LAK with a full core hole on r²SCAN geometries predicts that an O atom (neighbours Zn at 1.97 Å (which has 4 O), In at 2.07 Å (6 O), In at 2.14 Å (5 O)) in low-density amorphous structure of InGaZnO4 at 5.24 grams per cubic centimetre (defect-free, melt-quenched sample 3, broadened by 1 eV, energy scale aligned to the experimental peak of ZnO) (remark: such values missed their lab check; a learned potential made the glass) has a 5th peak energy in O K-XANES (of 5 peaks) of 547.0 eV.